Calculations on the reaction O-MoOCl3* + H2O → O-MoOCl2(OH)* + HCl (co-reactant's ligand exchange; following O-H* + MoOCl4 → O-MoOCl3* + HCl; the grafted Mo is bonded to one O of the surface) on SiO2(101) surface (α-cristobalite) bearing 4.9 OH/nm² as single silanols (1.63 nm² slab cell) with r²SCAN+rVV10 yield a lower bound on the imaginary frequency of the transition state of 196 cm^-1.